CaTi3N4 (P63/mmc) was studied in r2SCAN, for the best-conducting or the mean polarisation, where its lowest plasmon energy ħω_p (highest-conductivity or averaged polarization) equals 1.86 eV.